crystal, space group, functional, result
TiNb2Te4, C2/m, DFT-r2SCAN, shear modulus 41.9 GPa; Young's modulus 104 GPa; Poisson ratio 0.24; density 7.16 g/cm³; hydrostatic bulk modulus 67.6 GPa; universal anisotropy index 0.38
NbTl₃Se₄, I-43m, GW (G₀W₀@r2SCAN), theoretical band gap 2.91 eV
Ag₅AsSe₄, P1, r2SCAN+rVV10, hydrostatic bulk modulus 30.8 GPa
higher manganese silicide Mn₄Si₇, -, r2SCAN shifted to the HSE06 gap, refractive index at 589 nm (across c) 3.92; refractive index at 589 nm (along c) 5.35